DFT results

r2SCAN with HSE06's shift run on a-Zr17.7Si15.7O66.7 (remark: a learned potential made the glass) finished: theoretical optical band gap (Tauc) = 5.39 eV, refractive index at 633 nm = 1.836
r2SCAN with HSE06's shift run on amorphous La88Nb12 oxide (remark: a learned potential made the glass) finished: theoretical optical band gap (Tauc) = 4.64 eV, refractive index at 633 nm = 2.101
r2SCAN with HSE06's shift run on a-Ta16Ti14.7O69.3 (remark: a learned potential made the glass) finished: theoretical optical band gap (Tauc) = 4.22 eV, refractive index at 633 nm = 2.222
r2SCAN with HSE06's shift run on a-Ti22.5Ga10.9Ge1.8O64.9 (remark: a learned potential made the glass) finished: theoretical optical band gap (Tauc) = 4.20 eV, refractive index at 633 nm = 2.219